{"formula": "model native CuO_x surface (Cu2O(100), 5.6 bridge-bonded OH per nm²) relative to an amorphous SiO2 surface (4.1 OH per nm²)", "case": "initial uptake of WCl5 with no inhibitor, precursor gas at 10 Pa", "xc": "transition-state theory on HSE06-D3(BJ)//r²SCAN+rVV10 (no better than guessing on published processes)", "remark": "r2SCAN+rVV10 missed its lab check on sticking probabilities; first steps on ideal surfaces, not a film's selectivity; one patch of a glass that a learned potential made; the slab has a lower form; this approach missed its lab check on selectivity", "orders of magnitude in uptake-rate ratio, oxidized Cu over SiO2, at 250 °C": 0.1, "orders of magnitude in uptake-rate ratio, oxidized Cu over SiO2, at 400 °C": 0.6, "orders of magnitude in uptake-rate ratio, oxidized Cu over SiO2, at 550 °C": 1.1}